First-principles data

Crystal, System, Theory, Remark, Result
SiF4 adsorbed on Si/Ti-terminated C54-TiSi2(131) (axes a < b < c), -, rev-vdW-DF2, -, zero-point energy change on adsorption 0.02 eV; net Bader charge on the adsorbate -0.07 e; work function change on adsorption (one adsorbate per 1.11 nm²) -0.30 eV; highest harmonic wavenumber of the adsorbate 1007 cm-1
adsorbed rhenium cluster of 2 atoms on single-layer WS2, "most stable structure located, not reacted with the substrate", rev-vdW-DF2, the same calculation in r2SCAN+rVV10 missed its lab check; rests on an intact structure that is metastable against reacting with the surface, energy per atom relative to the bulk metal 4.92 eV; binding energy per atom against free atoms (positive if bound) 3.16 eV
aminated (001) surface of monoclinic HfO2 with 3.8 bridging NH2 and 3.8 bridging OH groups per nm², "surface O atom (bonded to 2 Hf, and to Si of the adsorbate; accepting an H bond from O; 0.3 Å below the adsorbate-free surface's top heavy atom) beside intact adsorbed SiF4, θ = 0.95 nm⁻²", PBEsol ΔSCF on r²SCAN+rVV10 geometries, "its lab check passed, but had no case like this; the surface is metastable, as it has a lower form", "core-level O 1s binding energy (from the vacuum level of the adsorbate-free surface, calibrated to one measured line) 535.83 eV; core-level O 1s binding-energy shift (relative to the substrate's own line) 1.02 eV"
neutral complex [MoO2(C2HO4)2(H2O)] in water, "distorted octahedral, singlet, ligand bound by 3 carboxyl O, protonated at carboxyl O ×2; ligand, in any protonation state: oxalate", B3LYP-D4/C-PCM with no outer waters, -, O-H bond length of the most positive H 0.981 Å; zero-point energy 284.4 kJ/mol; coordination number of Mo 6
"silicon nitride wet-etch step in which water, aided by NH3, cleaves the Si-N bond of the model cluster Si(NHSiH3)(NH2)2-NHSiH3 in aqueous solution", "extra explicit waters: 3, etchant: 1 M, mechanism: associative", PBE0-D3(BJ)/SMD//B3LYP-D4, "this method missed its lab check; in ωB97M-V/SMD it lies below a neighboring minimum, so is no barrier from that side", "Gibbs energy of the second transition state relative to the separated reactants (2 H transfers, 25 °C) 51.4 kJ/mol; Gibbs energy of the fourth transition state relative to the separated reactants (Si-N breaks, 25 °C) 33.3 kJ/mol"
reaction HI* → H* + I* on Ru(0001) precovered with 1.9 (EtCp) per nm², 1.59 nm² surface supercell, optB88-vdW//rev-vdW-DF2, the same calculation in rev-vdW-DF2 missed its lab check on clean surfaces' barriers, activation barrier from the adsorbed reactant 0.17 eV; reverse activation barrier from the separately adsorbed products 2.48 eV
"vacancy-compensated N-doped HfO2 in the antipolar Pbca phase (anion sites 3.12% N, O sites 1.56% vacant)", "sharing the in-plane lattice of the polar phase's (001) film at -2% biaxial strain, in the orientation where its own energy is lowest, Hf32O61N2 computational cell", r2SCAN, not checked against measurements, calculated band gap (counting any defect levels) 3.8 eV
gas-phase formation of TaClI4 and SiCl3I from TaI5 and SiCl4 via ligand exchange, -, CCSD(T)//ωB97X-D3(BJ), not checked against measurements, reaction enthalpy at 298 K 9.5 kJ/mol
"NH2/NH-terminated β-Si3N4(0001) (6.0 and 6.0 nm⁻², respectively)", "reaction N-SiHCl2* + NH2 → N-SiCl2* + NH3 (hydrogen abstraction by a radical; following N-H* + SiHCl3 → N-SiHCl2* + HCl; the grafted Si is bonded to one NH of the surface), 1.50 nm² surface cell", HSE06-D3(BJ)//r²SCAN+rVV10, not checked against measurements, "reaction energy (from the separated reactants to the separated products) -0.91 eV; reaction energy (from the separated reactants to the adsorbed products, before desorption) -1.16 eV; desorption energy of the gaseous product 0.25 eV"
rutile titanium(IV) oxide, "Fe_{Ti} defect, overall spin moment 4 μB when the defect charge is +2, 3 μB when it is +1", DD-r²SCAN + one-dimensional multiphonon theory with HSE06 coupling, "one charge is never the lowest (negative U); the spin is unsure; depends on the cell's size; the host also self-traps holes; from an extrapolated curve; near or past the s-wave limit, so it only shows fast capture; such values missed their lab check badly, and real capture can be far faster", direct multiphonon capture cross-section at 300 K (hole capture at charge +1) 3.9e-14 cm²
"hydroxylated bixbyite In2O3(111), with 3.4 bridging OH per nm²", "surface In atom (bonded to 5 O, and to O of the adsorbate; 1.4 Å below the adsorbate-free surface's top heavy atom; one of 2 alike) beside the adsorbed product of the step OH* + HCOOH → O2CH* + H2O, coverage 0.56 per nm²", HSE06 ΔSCF on r²SCAN+rVV10 geometries, the product may have lower forms, core-level In 3d5/2 binding-energy shift (relative to the substrate's own line) 0.14 eV
a-In-Zn-O (cation ratio In:Zn = 2:1), "In atom (bonded to 5 O and 1 H; to 5 O without the defect; 2.02 Å from the defect) at interstitial H (charge -1; as H on metal; nearest metals In at 1.9 Å, In at 2.0 Å, Zn at 2.9 Å, In at 3.1 Å and In at 3.1 Å)", r2SCAN, "such values missed their lab check, which had only other elements; a learned potential made the glass; usually not the lowest form at this charge", quadrupole coupling C_Q of ¹¹⁵In 103 MHz; field-gradient asymmetry η 0.76
gaseous CoCp(CO)(thf), name: carbonyl(cyclopentadienyl)(tetrahydrofuran)cobalt, G0W0@ωB97X-D3(BJ)//ωB97X-D3(BJ), not checked against measurements; a ground state's spin is unsure, "binding energy of occupied level 25 (counted from the highest, with levels of like energy grouped) 15.5 eV; binding energy of occupied level 26 (counted from the highest, with levels of like energy grouped) 15.6 eV; binding energy of occupied level 27 (counted from the highest, with levels of like energy grouped) 16.8 eV; binding energy of occupied level 28 (counted from the highest, with levels of like energy grouped) 17.3 eV; binding energy of occupied level 29 (counted from the highest, with levels of like energy grouped) 17.6 eV; binding energy of occupied level 30 (counted from the highest, with levels of like energy grouped) 17.7 eV"
amorphous In-Ga-Zn oxide (In:Ga:Zn = 2:1:1), "O atom (bonded to 2 In and 1 Ga; to 3 In and 1 Ga without the defect; 3.12 Å from the defect) at interstitial H (charge -1; as a hydroxyl; nearest metals Ga at 2.2 Å, Zn at 2.3 Å, In at 2.4 Å, In at 3.0 Å and In at 3.0 Å)", r2SCAN, "such values missed their lab check; a learned potential made the glass; it may ionize in a larger cell; metals trap two of the electrons, and in HSE06 such forms are almost never as stable as charge +1; the sign means little, as η is near 1", quadrupole coupling C_Q of ¹⁷O -4.20 MHz; field-gradient asymmetry η 0.95
intermediate of the gas-phase ligand exchange Ni(dmap)2 + AlH3 → NiH(dmap) + AlH2(dmap), "singlet, with both the old and the new bonds, off the path; dmap: 1-dimethylamino-2-propoxide", ωB97M-V//ωB97X-D3(BJ), not checked against measurements; spin-contaminated, enthalpy at 298 K relative to the separated reactants -164.8 kJ/mol
formation of Mo(CH2CHCH2)3* and CH2CHCH2* from Mo(CH2CHCH2)4* on molybdenum (110) precovered with NH at an areal density of 9.1 × 10¹⁴ cm⁻², 1.75 nm² surface supercell, harmonic transition-state theory on optB88-vdW//rev-vdW-DF2, "the same calculation in rev-vdW-DF2 missed its lab check on clean surfaces' barriers; the layer has a lower arrangement that the search missed; any barrier to entering the layer is left out; may be too fast, as any rise to the separated fragments isn't counted", "log10 of the reaction probability per collision from the gas (300 °C, if the layer doesn't block it) 0.0"
alpha-aluminium oxide, "nearest-neighbor N_{O}–Si_{Al} pair, charge -1, spin 1/2, about C1 symmetry, nucleus: N with 1 Si at 1.68 Å and 3 Al at 1.85 to 1.96 Å, part of the defect, 1.68 Å from the atom with the most spin", HSE06, this charge is never the stable one, principal ¹⁴N hyperfine value (smallest in size) 17.9 MHz; principal ¹⁴N hyperfine value (middle in size) 18.0 MHz; principal ¹⁴N hyperfine value (largest in size) 25.2 MHz; core-polarization part of the isotropic ¹⁴N hyperfine coupling -1.70 MHz
H interstitial defect near the Al2SiO5–GaN(0001) interface, "a-Al2SiO5 on N-face GaN(000-1), interface 2, 2.3 Å into the a-Al2SiO5, 2 O neighbours for q = +1, 1 Al for q = -1", HSE06, one site in one model; shallow levels aren't counted, stable charge with the Fermi level at the VBM of GaN 1 e; stable charge with the Fermi level at the CBM of GaN -1 e
"α-In2Se3-type monolayer AlGaSe3 (Se-Al-Se-Ga-Se, bottom to top)", "polar starting point (bottom metal in tetrahedra, top metal in octahedra), relaxed", r²SCAN+rVV10, another form is lower than the polar one, lattice constant 3.772 Å
4H-carborundum, "nearest-neighbor Ge_{Si}–Si_{C} pair, hk configuration, Si(h) and C(k) sites, total magnetic moment 1 μ_B for q = +1 and 0 μ_B for q = 0", DD-r²SCAN + one-dimensional multiphonon theory with HSE06 coupling, "the same atoms are lower as another defect; from an extrapolated curve; near or past the s-wave limit, so it only shows fast capture; such values missed their lab check badly, and real capture can be far faster", direct multiphonon capture cross-section at 300 K (hole capture at charge 0) 2.8e-14 cm²
wurtzite Al0.67Sc0.33N(0001) film sandwiched between two Mo(110) electrodes under short-circuit boundary conditions, "8 cation planes thick, ordered alloy with zigzag chains of the rarer cation, at -2% biaxial strain, bcc Mo strained to fit the film, abrupt single-domain model, at the interface that the polarization points toward", r²SCAN+rVV10, not checked against measurements; the electrode is strained by up to 6.3%, distance from the film's outermost cations to the electrode's first plane 2.62 Å; buckling of the electrode's first plane 0.50 Å; Bader charge of the nearer half of the electrode -3.68 e/nm²; mean Bader charge of the film's outermost N -2.22 e; greatest height of the film's N beyond its outermost cations -0.25 Å
"aqueous conversion of [Bi(C2H8N2)2(H2O)4]³⁺ (distorted dodecahedral, singlet, ligand bound by 4 amine N) to [Bi(C2H8N2)(C2H9N2)(OH)(H2O)2]³⁺ (pentagonal pyramidal, singlet, ligand bound by 3 amine N, protonated at amine N)", "balanced by liquid water; ligand, in any protonation state: ethylenediamine", PBE0-D3(BJ)/SMD//B3LYP-D4 with no outer waters, not checked against measurements, standard Gibbs energy change at 25 °C -9.1 kJ/mol
aqueous cleavage of the Si-Si bond of Si(OSiH3)2(SiH3)-SiH3 (a cluster model of silicon under its native oxide) by F⁻, "extra explicit waters: 3, etchant: 1 M, mechanism: associative", ωB97M-V/SMD//B3LYP-D4, "this method missed its lab check; B3LYP-D4 and ωB97M-V disagree, so the saddle may be misplaced", gas-phase electronic part of the Gibbs energy barrier at 25 °C -97.8 kJ/mol; continuum solvation part of the Gibbs energy barrier at 25 °C 76.8 kJ/mol; zero-point part of the Gibbs energy barrier at 25 °C 10.5 kJ/mol; thermal enthalpy part of the Gibbs energy barrier at 25 °C -5.1 kJ/mol; entropic (-TΔS) part of the Gibbs energy barrier at 25 °C 70.5 kJ/mol
Cl-terminated Ge(001)-(2×1) except at the reaction site, "reaction Ge2H6(g) → Ge2H5* + H* (dissociative adsorption) at the two atoms of one dimer (bare Ge and bare Ge), surface cell area 2.56 nm²", r²SCAN+rVV10, this method missed its lab check on barriers, activation barrier (from the adsorbed state) 0.57 eV; transition-state energy (relative to the separated reactants) -0.28 eV; reverse barrier 1.69 eV